Simulation summary

crystal	case	method	remark	result
bare Cu(111)	bis(ethylcyclopentadienyl)ruthenium adsorbed on a full inhibitor layer of 1,2,4-triazole (bound by triazole → C2H2N3* + ½ H2; 5.4 per nm²), 1.48 nm² cell	r2SCAN+rVV10	not checked against measurements	E_ads of the molecule (negative = bound) -0.76 eV
clean (110) facet of W	reaction [C2H3O2]* + HfCp(OMe)3 → OMe* + [C2H3O2]Hf(C5H5)(OMe)2* (HfCp(OMe)3 = (cyclopentadienyl)trimethoxohafnium) at a full inhibitor layer of acetic acid (bound by AcOH → C2H3O2* + ½ H2; 7.4 per nm²), less one molecule per cell,, lateral cell area 1.48 nm², under 10 Pa of gas	transition-state theory on optB88-vdW//r2SCAN+rVV10	not checked against measurements; from a constrained structure, not a true saddle; with estimated vibrations	log10 k_fwd (k_fwd in s⁻¹, adsorbed reactant) at 250 °C -39.1